## LiInTi2O6 (space group Pmc2_1)
MPB, on r2SCAN with the gap of HSE06 results
minimum wavelength for anomalous GVD in a waveguide: 631 nm